DFT results

LDA on r2SCAN+rVV10 geometries run on Pca2_1 Hf0.5Zr0.5O2 (111) slab in vacuum (5 cation layers), polar axis c, Hf and Zr in alternate planes, with 1 HF taken up on each face per 45 Å² cell (remark: not checked against measurements) finished: polymorph energy of the bulk from which the slab was cut, measured from the monoclinic (P21/c) bulk = 43.3 meV per cation
r2SCAN on r2SCAN+rVV10 geometries run on a free-standing (101) film of 8 cation layers cut from polar orthorhombic (Pca21) ZrO2, polar axis c, 1×2 cell, with 1 × (OH⁻ added on the positive face and H⁺ added on the negative face) per 74 Å² cell (remark: not checked against measurements) finished: polymorph energy of the bulk from which the slab was cut, measured from the monoclinic (P21/c) bulk = 50.0 meV per cation
PBEsol on r2SCAN+rVV10 geometries run on Pca2_1 HfO2 (001) slab in vacuum (6 cation layers), polar axis c, with 2 × (O added as a peroxide) on each face per 26 Å² cell, faces named by its polarization as cut (remark: not checked against measurements) finished: polymorph energy of the bulk from which the slab was cut, measured from the monoclinic (P21/c) bulk = 60.0 meV per cation